[DFT (r2SCAN)] rhombohedral AgCd2Ga (R3m) (remark: without LO-TO splitting): top zone-centre optical mode = 167 cm-1
[hybrid DFT (HSE06)] NiAs-type PtSn, -0.75% isotropic strain within the (0001) plane: calculated energy band gap = 0.00 eV [measured: unstrained PtSn (B8_1, P63/mmc): band gap = 0 eV (a metal, no gap)]
[DFT (r2SCAN)] MgAl2ZrO6 (P-3m1) (remark: doubtful): directional harmonic mean hole mass ⟨1/mh*⟩⁻¹ = 2.122 m₀
[hybrid DFT (HSE06)] cubic VTaNbIr (F-43m): atomic volume = 15.4 Å³ per atom
[DFT (r2SCAN)] rhombohedral ordered LiMg0.5Hg0.5F3 (R3), +3% uniaxial deformation along [0001]: atomic volume = 11.3 Å³ per atom
[hybrid DFT (HSE06)] monoclinic LuBiO4 (C2/c): calculated minimum direct band gap = 2.341 eV
[hybrid DFT (HSE06)] orthorhombic SrLaNaSSe2 (Cmcm), in the SrLaAgSSe2 lattice: lowest optical-branch frequency at the BZ center (negative for an imaginary mode) = 36.41 cm-1
[MACE-MPA-0 (machine-learned potential)] Pt5Cd (C2/m): lowest optical-branch frequency at the BZ center (negative for an imaginary mode) = 67.87 cm-1
[DFT (LDA)] rhombohedral ordered Sc0.5In0.5N (R-3m): directional harmonic mean hole mass ⟨1/mh*⟩⁻¹ = 0.397 m₀
[rVV10] rhombohedral ordered InSe0.75S0.25 (R3m): atomic volume = 29.8 Å³ per atom
[rVV10] rhombohedral SrBi2S4 (R-3m): bulk elastic modulus = 41 GPa
[r²SCAN+rVV10] monoclinic bismuth tribromide (C2/m), -0.5% isotropic strain within the (001) plane: lowest optical-branch frequency at the BZ center (negative for an imaginary mode) = 35.68 cm-1